Simulation summary

surface reaction CH3C(C)(CH2)NH2_ads → CH3C(C)NH2_ads + CH2_ads over Co(0001)
functional: r²SCAN+rVV10//rev-vdW-DF2
remark: not checked against measurements
energy of reaction with all species adsorbed separately: -0.03 eV

hexagonal AlN in P6_3mc, no. 186, recoiling N atom, wurtzite, PKA bonded to 4 Al, 192-atom supercell at 0 K, recoil direction [-1 0.57 0.43 0.55], 33° from the direction to a bonded neighbor, impact parameter 1.0 Å with the Al atom 1.6 Å ahead
functional: r²SCAN molecular dynamics
peak displacement of the struck atom (11.9 eV recoil): 1.20 angstrom
peak displacement of the struck atom (17.2 eV recoil): 1.77 angstrom
peak displacement of the struck atom (18.8 eV recoil): 2.06 angstrom
peak displacement of the struck atom (20.6 eV recoil): 4.64 angstrom

substitutional P on the Ti site in amorphous Ti42C17N41, avg. over sites
functional: r2SCAN
remark: not checked against measurements; a learned potential made the glass; some hops differ from the host atom's; sites were chosen for an easy hop of the host's atom
dopant–vacancy pair binding energy, adjacent Ti vacancy, positive if attractive: 0.61 eV
ΔQ relative to Ti self-diffusion (ΔEm − Eb, vacancy mechanism, Eb > 0 for attraction): 0.00 eV

HCp adsorbed on the nickel (111) surface
functional: optB88-vdW//rev-vdW-DF2
remark: the same calculation in rev-vdW-DF2 missed its lab check
energy of adsorption (negative = exothermic): -1.64 eV
ΔE_form (ref. CH4(g) and H2(g)): 4.34 eV